WSi2 (I4/mmm), 0.2 at.% excess Si
functional: r2SCAN + dilute-defect thermodynamics
remark: this method missed its lab check on diffusion in compounds; may not be converged with the cell's size
Q_eff for basal-plane diffusion via Si vacancies at 300 °C, E_f + E_m: 3.69 eV
Q_eff for basal-plane diffusion via W vacancies at 300 °C, E_f + E_m: 6.33 eV
effective activation energy for Si interstitial-mediated diffusion in the basal plane at 300 °C (formation + migration): 5.34 eV

molybdenum disilicide (MoSi2) (I4/mmm), 0.2 at.% excess Si
functional: r2SCAN + dilute-defect thermodynamics
remark: this method missed its lab check on diffusion in compounds; may not be converged with the cell's size
Q_eff for basal-plane diffusion via Si vacancies at 300 °C, E_f + E_m: 4.15 eV
effective activation energy for Si interstitial-mediated diffusion in the basal plane at 300 °C (formation + migration): 4.23 eV